| Formula | Space group | System | Functional | Remark | Net p spin on the atom (in its PAW sphere) [electrons] |
|---|---|---|---|---|---|
| monoclinic hafnia | P2_1/c | Si atom occupying a Hf lattice site next to an O vacancy, charge +1, spin 1/2, on the O site with 3 Hf at a mean 2.08 Å, about C1 symmetry, nucleus: O with 4 Hf at 2.11 to 2.30 Å, 2.11 Å from the atom with the most spin | hybrid DFT (HSE06) | this charge is never the stable one | 0.007 |
| monoclinic zirconium dioxide | P2_1/c | Fe atom occupying a Zr lattice site, charge +2, spin 3, about C1 symmetry, nucleus: O with 1 Fe at 1.85 Å and 2 Zr at 2.11 Å, 1.85 Å from the atom with the most spin | hybrid DFT (HSE06) | - | -0.013 |
| wurtzite GaN | P63mc | interstitial Ga, charge +2, spin 1/2, about C3v symmetry, nucleus: N with 4 Ga at 1.94 to 1.95 Å, 4.91 Å from the atom with the most spin, mean of 3 alike | hybrid DFT (HSE06) | - | 0.005 |
| β-Si3N4 | P63/m | Ge on Si's site next to interstitial O, charge -1, spin 1/2, about C1 symmetry, nucleus: O with 1 Si at 1.76 Å, part of the defect and with the most spin | hybrid DFT (HSE06) | this charge is never the stable one | 0.635 |
| anatase (titanium dioxide) | - | Cu atom occupying a Ti lattice site, charge +1, spin 2, about Cs symmetry, nucleus: O with 3 Ti at 1.90 to 2.04 Å, 3.87 Å from the atom with the most spin, mean of 2 alike | hybrid DFT (HSE06) | a lower, rearranged state exists | 0.046 |
| Si2N2O (disilicon dinitride oxide) | Cmc2_1 | Ge atom occupying a Si lattice site, charge -1, spin 1/2, about C1 symmetry, nucleus: N with 2 Si at 1.69 to 1.70 Å and 1 Ge at 1.89 Å, 1.89 Å from the atom with the most spin | hybrid DFT (HSE06) | this charge is never the stable one | 0.025 |
| α-aluminum oxide | - | C atom occupying an O lattice site next to a N atom occupying an O lattice site, charge +1, spin 1, about C1 symmetry, nucleus: O with 4 Al at 1.84 to 2.00 Å, 2.74 Å from the atom with the most spin | hybrid DFT (HSE06) | the ground state is unsure | 0.026 |
| 2H-aluminum nitride | - | C atom occupying an Al lattice site, charge 0, spin 1/2, about Cs symmetry, nucleus: N with 1 C at 1.48 Å and 3 Al at 1.94 to 2.03 Å, 1.48 Å from the atom with the most spin | hybrid DFT (HSE06) | - | -0.001 |
| B4 zinc oxide | - | O vacancy next to an O vacancy, charge +1, spin 1/2, about C1 symmetry, nucleus: O with 4 Zn at 1.95 to 1.99 Å, 1.95 Å from the atom with the most spin | hybrid DFT (HSE06) | this charge is never the stable one | 0.018 |
| rutile GeO2 | P42/mnm | vacancy of Ge, charge 0, spin 1, about Cs symmetry, nucleus: O with 1 O at 1.23 Å and 2 Ge at 2.13 to 2.17 Å, 1.23 Å from the atom with the most spin | hybrid DFT (HSE06) | a lower, rearranged state exists; the state is in doubt; the ground state is unsure | 0.383 |
| low quartz (silica) | - | As atom occupying a Si lattice site next to a B atom occupying a Si lattice site, charge -1, spin 1/2, about C1 symmetry, nucleus: O with 1 B at 1.46 Å and 1 Si at 1.60 Å, 3.9 Å from the atom with the most spin | hybrid DFT (HSE06) | this charge is never the stable one | 0.023 |
| cubic indium(III) oxide | - | Fe atom occupying an In lattice site, charge 0, spin 5/2, on the In site with 6 O at a mean 2.19 Å, about C2 symmetry, nucleus: O with 3 In at 2.12 to 2.19 Å and 1 Fe at 2.16 Å, 2.16 Å from the atom with the most spin, mean of 2 alike | hybrid DFT (HSE06) | - | 0.066 |
| InGaZnO4 (IGZO) | P2/m | Co atom occupying a Ga lattice site, Ga and Zn ordered in rows, charge +1, spin 3/2, about Cs symmetry, nucleus: O with 1 Co at 1.84 Å and 3 In at 2.31 to 2.32 Å, 1.84 Å from the atom with the most spin | hybrid DFT (HSE06) | the ground state is unsure | -0.051 |
| C (carbon) | Fd-3m | N substitutional next to interstitial H, charge +1, spin 1/2, about C3v symmetry, nucleus: N with 1 H at 1.07 Å and 3 C at 1.49 Å, part of the defect, 2.27 Å from the atom with the most spin | hybrid DFT (HSE06) | - | 0.192 |